Calculated properties

1. acetylacetone (enol) adsorbed on α-cristobalite SiO2(101) with 2.4 OSiMe3 and 2.4 OH per nm², molecular adsorption, coverage 0.61 nm⁻²: HSE06-D3//r2SCAN+rVV10 (remark: not checked against measurements; distant slab atoms move, so it may depend on the cell's size; one of several forms of this termination; at best metastable, as a reacted form is lower in r2SCAN+rVV10) Ead (negative values indicate attraction to the surface) -0.71 eV